Q: What does transition-state theory on rev-vdW-DF2//r2SCAN+rVV10 give for HfCl4 adsorbed on a full inhibitor layer of butylphosphonic acid (bound by BuPO3H2 + OH* → PC4H10O3* + H2O; 3.4 per nm²), less one molecule per cell, on non-crystalline SiO₂ with 4.1 surface OH groups per square nanometer (1.45 nm² supercell, gas pressure 10 Pa) (remark: not checked against measurements; one patch of a glass that a learned potential made; the slab has a lower form; with estimated vibrations)?
A: The log10 θ_eq of the intact molecule at 250 °C, neglecting reactions is 0.0.